formula & symmetry & system & functional & result \\
\hline
hafnium gallium nitride Hf$_2$GaN & No. 166 & (11$\bar{2}$0) face, 6.4 Å thick & GGA-PBEsol & D(E) averaged from about 0.2 eV below to about 0.2 eV above E$_F$ 0.560 states/eV per atom \\
Cu3AsS4 & P-43m & P substituting for As, 1 in 4 & r²SCAN & substitution energy -0.4 eV \\
ScBr2I & C2/m & Zr substituting for Sc, 1 in 8 & r2SCAN+D3(BJ) & substitution energy 1.8 eV \\
niobium vanadium carbide NbVC & No. 156 & neutral Nb-on-vanadium antisite (site 2 of 3), 36-atom simulation cell & GGA-PBEsol & D(E) averaged from about 0.4 eV below to about 0.4 eV above E$_F$ 0.614 states/eV per atom \\